Simulation summary

At the HSE06 on r2SCAN geometries level, a Ga atom (bonded to 5 O; 3.83 Å from the defect) (the lower in coupling of 2 such) at interstitial H (charge -1; as H on metal; nearest metals Ga at 1.8 Å, In at 1.9 Å, Ga at 2.5 Å, Ga at 2.9 Å and Ga at 3.1 Å) in amorphous In-Ga-O with In:Ga = 2:1 (remark: such values missed their lab check; a learned potential made the glass; usually not the lowest form at this charge) shows a nuclear quadrupole coupling constant C_Q of ⁷¹Ga of 12.8 MHz.

According to DFT-HSE06, S at the N position complexed with Li at the Ga position in wurtzite GaN (No. 186) (charge state +1, S = 1, approximately Cs symmetry) has a total net spin on gallium atoms of -0.02 electrons, a total net spin on lithium atoms of 0.07 electrons, a total net spin on nitrogen atoms of 1.88 electrons and a total net spin on sulfur atoms of 0.08 electrons.

According to r2SCAN+rVV10, one Kr atom in Al3O3N (amorphous) (at the bottleneck of one simulation cell, centered 1.16 Å from the nearest atom of the unperturbed glass, shortest guest–host contact Kr···Al 2.45 Å) (remark: not checked against measurements; a learned potential made the glass; bonds of the glass change; the gas only turns or shifts at the saddle; a lower path may be missing) has a permeation activation energy EP (maximum along the most favorable pathway through the glass, measured from the free gas) of 6.50 eV, a percolation barrier for diffusion through the glass, measured from the deepest site of 4.50 eV and a ZPE correction to the activation energy of permeation of 0.02 eV.

At the TASK on r2SCAN geometries level, heavily I-doped In2O3 (Ia-3) with 2.08% substitution on the O sublattice (9.5×10²⁰ cm⁻³) (neutral dopants in a periodic supercell, undoped r2SCAN lattice parameters, without SOC) (remark: not checked against measurements) shows a ΔE on doping of the lowest split VBM level of -0.168 eV, a share of the valence-band-edge spectral weight in the lowest split level of 25 %, a doping-induced shift of the second-lowest sublevel of the split valence band edge of -0.055 eV, a spectral weight w of the second-lowest-lying state split from the VB edge of 13 %, a change on doping of the energy of the third-lowest level split off the valence band edge of -0.004 eV and a spectral weight of the third-lowest level into which the valence band edge splits of 50 %.

At the rev-vdW-DF2 level, (CH3)2NNH2 adsorbed on Ru(0001) precovered with 1,5-cyclooctadiene at 1.3 molecules per nm² (1.59 nm² cell, cod: 1,5-cyclooctadiene) shows a net atoms-in-molecules (AIM) charge of the adsorbate of 0.10 e, an adsorption-induced work function change of -0.60 eV and a harmonic ν_max of the adsorbate of 3324 cm-1.

At the optB88-vdW on rev-vdW-DF2 geometries level, an ordered monolayer of the thiol C8H18S (R-SH → RS* + ½ H2, R = octyl) on bare RuAl(110) surface (3.19 molecules/nm², 2 per cell) (remark: this kind of calculation missed its lab check; r2SCAN+rVV10's magnetism here may be an artefact; such changes were mostly too negative; noisy by about 0.05 eV) shows a work function shift ΔΦ on coating of -1.00 eV.

According to DD-PBE0 on HSE06 geometries, N at the O position complexed with La at the Zr position in zircon-type ZrSiO4 (charge +1, spin 1/2, about C1 symmetry, nucleus: N with 1 O at 1.37 Å, 1 Si at 1.81 Å, 1 Zr at 2.26 Å and 1 La at 2.64 Å, part of the defect and with the most spin) (remark: a lower, rearranged state exists) has a ¹⁴N isotropic hyperfine coupling constant of 38.7 MHz, a dipolar hyperfine coupling T of ¹⁴N (A∥ = A_iso + 2T) of 37.0 MHz, a ¹⁴N nuclear quadrupole coupling constant of -6.71 MHz and a Voronoi atomic spin population ρ of 0.675 electrons.

At the PBE0-D3(BJ)//ωB97X-D3(BJ) level, the gas-phase dissociative electron attachment e⁻ + SeMe(NiPr2) → SeMe + NiPr2⁻ (remark: not checked against measurements) shows a thermochemical threshold at 0 K of 1.27 eV.

At the optB88-vdW//rev-vdW-DF2 level, O2* on Al-terminated NiAl(100) (remark: the same calculation in rev-vdW-DF2 missed its lab check; some starts fell apart, so it may be short-lived) shows an E_ads (negative if bound) of -4.08 eV and an energy of formation from H2O(g) and H2(g) of 0.69 eV.

At the DFT-PBEsol level, polar orthorhombic (Pca21) Hf0.25Zr0.75O2 with Al on 12.5% of the cation sites and compensating vacancies on 3.12% of the O sites (stress-free, one quasi-random Zr21Hf7Al4O62 cell, single domain, axis 1 the long one and 3 along the polarization as counted from fluorite) (remark: not checked against measurements; a more distorted form of the stress-free polar phase is lower) shows a piezoelectric charge constant d31 of -4.2 pm/V, a piezoelectric charge constant d32 of -2.4 pm/V, a piezoelectric charge constant d15 of -3.3 pm/V and a piezoelectric charge constant d24 of 7.7 pm/V.

According to DFT-r2SCAN, an C atom in an interstitial position near the boundary between nitrided SiO2 and 4H-SiC polar faces (5.5 Å into the amorphous SiO2 from interface 1, the Si face, (0001), of 4H-SiC against nitrided SiO2, bonded to 1 O + 1 Si at charge +2, bonded to 1 O + 2 Si at charge -1) (remark: one site in one model; a metastable level in HSE06; includes a wider rearrangement of the stack; the same calculation in HSE06 missed its lab check) has a (+2/+1) charge transition level above the VBM of 4H-SiC of 0.37 eV.

At the DFT-HSE06 level, interstitial Ni in As2Se3 (C2/m) shows a d_min(Ni–As), q = +2 of 2.48 angstrom.

According to LAK on r2SCAN geometries, MgZnO2 in space group Pmc2₁ with 3.12% Sb substitution on the Zn sublattice, 6.6×10²⁰ cm⁻³ (ordered alloy, periodic neutral dopants, undoped r2SCAN lattice, site symmetry m, no SOC) (remark: not checked against measurements; another form is close in energy, and other methods may prefer it) has an impurity scattering potential for electrons (rms matrix element times cell volume) at q = 0.56 Å⁻¹ and 0.78 eV from the conduction band edge of 180 eV Å³.

According to PBE0-D3(BJ)//ωB97X-D3(BJ), the reaction of Ir(acac)(CO)2 with TiCl4 in the gas phase to give IrCl(CO)2 and Ti(acac)Cl3 (acac: acetylacetonate) (remark: not checked against measurements) has a ΔHTS (298 K, singlet, step 1 of 2, vs. separated reactants) of 21.4 kJ/mol.

According to r2SCAN+rVV10, a surface Hf atom (bonded to 6 O, and to Cl of the adsorbate; 1.8 Å below the adsorbate-free surface's top heavy atom; one of 2 alike) beside intact adsorbed SiMeCl3 on OH-terminated m-HfO2(-111) (terminal OH: 2.3 nm⁻², bridging OH: 2.3 nm⁻²) (surface coverage 0.76 nm⁻²) (remark: at best metastable, as a reacted form is lower) has a length of the shortest hafnium–oxygen bond of 2.04 angstrom, a maximum bond distance r_max(Hf–O) of 2.26 angstrom and an interatomic distance of the Hf-Cl bond (substrate to adsorbate) of 2.69 angstrom.

According to DFT-r2SCAN, P_S at the S core of the 30° Shockley partial dislocation in ZnS (No. 216) (Burgers vector 1/6⟨112⟩, line along ⟨110⟩, glide plane (111), core structure: glide set, unreconstructed, one defect per 15.2 Å of line) has a nearest-neighbor distance of P in bulk, q = -1 of 2.26 angstrom and a net charge on the phosphorus atom from Löwdin population analysis, for the bulk defect with total charge -1 of -1.49 e.

At the LAK on r2SCAN geometries level, an O atom (bonded to 3 In at 2.04 to 2.21 Å) in amorphous In-Ga-O with In:Ga = 3:1 (non-defective cell, melt-quench realization 8) (remark: such values missed their lab check; a learned potential made the glass) shows a ¹⁷O quadrupolar coupling constant C_Q of 4.70 MHz.

At the DFT-r2SCAN level, an O atom (bonded to 2 In and 2 Zn; 3.03 Å from the defect) at an O vacancy (charge +2; the missing O was bonded to 2 In and 2 Zn; nearest metals In at 2.4 Å, Zn at 2.5 Å, Zn at 2.7 Å, In at 2.8 Å and Zn at 2.9 Å) in amorphous In-Zn-O with In:Zn = 1:2 (remark: not checked against measurements; a learned potential made the glass; includes a lasting rearrangement of the glass; without the cell's charged background, about 0.2 eV higher per unit of positive charge; with the core hole its sign may differ) shows an initial-state contribution to the O 1s binding energy shift from the average over O atoms in the defect-free film of -0.12 eV and an initial-state O 1s core-level binding energy shift relative to the same atom in the defect-free structure of -0.08 eV.

According to DD-PBE0 on HSE06 geometries, Ta at the Zr position complexed with Hf at the Zr position in monoclinic ZrO2 (charge 0, spin 1/2, about C1 symmetry, nucleus: Ta with 7 O at 2.01 to 2.24 Å, part of the defect and with the most spin) (remark: transition-metal guests' couplings missed their lab check; much of the isotropic part may be the PAW potential's error; the PAW potential made test molecules' isotropic parts too large; the orbital term is left out, and may be large; the isotropic part lacks core polarization) has an isotropic hyperfine interaction parameter for tantalum-181 of -501 MHz.

At the r2SCAN with half a core hole level, the mean spectrum of 8 random O atoms in amorphous InGaZnO4 of low density (5.24 g/cm³) (defect-free, quenched sample 6, 1 eV broadening, energy scale calibrated to ZnO's measured peak) (remark: such values missed their lab check; a learned potential made the glass) shows an O K-edge onset energy (σ = 0.25 Mb) of 532.13 eV, an intensity-weighted mean energy of the O K-edge absorption (528–548 eV) of 538.84 eV and an O K-edge absorption peak energy (single peak) of 536.8 eV.

According to DFT-HSE06, a vacancy on the O sublattice complexed with Al at the Ga position in beta-Ga2O3 (No. 12) (O site with 3 Ga neighbours at a mean 1.91 Å and Ga site with 6 O neighbours at a mean 2.00 Å, magnetic moment 0 μ_B at q = +2 and 1 μ_B at q = +1, metastable configuration at q = +2) (remark: one charge is never the lowest (negative U); the pair isn't bound at some charges; one vibration describes it poorly; the host also self-traps holes; such barriers missed their lab check, and real ones can be far lower) has a ΔEb for hole capture, q = +1 (classical, from potential energy curves along the configuration coordinate) of 0.48 eV.

According to r2SCAN molecular dynamics, one impact of a neutral 50 eV Ar atom on pristine TiN(100) (impinging along the normal, 0.1 Å from the highest Ti atom, its line 0.10 Å from an Ti 0.2 Å down and 0.10 Å from an N 2.2 Å down, 0 K slab, depth counted downward from the host's highest atom, negative above it) (remark: one trajectory, not a mean) has a net potential-energy increase ΔEp after 0.8 fs of -0.03 eV, a net potential-energy increase ΔEp after 5 fs of -0.05 eV, a net potential-energy increase ΔEp after 9.2 fs of -0.02 eV, a net potential-energy increase ΔEp after 13.4 fs of 0.69 eV, a net potential-energy increase ΔEp after 17.7 fs of 9.00 eV and a net potential-energy increase ΔEp after 21.9 fs of 30.38 eV.

According to DD-r2SCAN, C at the O position in ordered Hf0.5Zr0.5O2 (No. 7) (2Hf+2Zr-coordinated O site (mean 2.19 Å), net spin polarization 1 μB in the -1 charge state and 0 μB in the -2 charge state) (remark: one charge is never the lowest (negative U); such barriers missed their lab check, and real ones can be far lower) has a classical e⁻ capture barrier (CCD curve crossing, q_initial = -1) of 0.89 eV and an electron capture barrier from Marcus theory (initial charge state -1) of 0.86 eV.

At the r2SCAN+rVV10 level, antipolar o-HfO2 (Pbca) with 12.5% of cation sites occupied by Y and 6.25% by W (cell and ions relaxed to zero stress, single Hf26Y4W2O64 SQS cell) (remark: not checked against measurements) shows a calculated band gap (counting any defect levels) of 2.71 eV.